First-principles data

Within RPBE//rev-vdW-DF2, the loss of one H atom from adsorbed CH2C(CH)O to the Ru(0001) surface, leaving CH2C(C)O* and H* is found to have an activation barrier from the adsorbed reactant of 0.41 eV.

Within RPBE//rev-vdW-DF2, the reaction MoO(C2H5)Cl2* → MoO(C2H4)Cl2* + H* on Mo(110) is found to have an activation barrier from the adsorbed reactant of 0.75 eV.

Within optB88-vdW//rev-vdW-DF2, the dissociation of adsorbed Si2H6 into adsorbed SiH3SiH2 and H on Cl-precovered Rh(111) (6.0 Cl atoms per nm²) (1.01 nm² surface supercell) (remark: the same calculation in rev-vdW-DF2 missed its lab check on clean surfaces' barriers; it may split as it lands; the saddle has no imaginary mode on a rigid slab; the saddle is mainly another motion than the bond's breaking) is found to have an activation barrier from the adsorbed reactant of 0.02 eV.

the reaction cyclo[C(CH3)(O)CHCHCHCH]* → (MeCp)* + O* on Ir(111) was studied in r2SCAN+rVV10//rev-vdW-DF2 (remark: the same calculation in rev-vdW-DF2 missed its lab check), where its activation barrier from the adsorbed reactant equals 0.93 eV.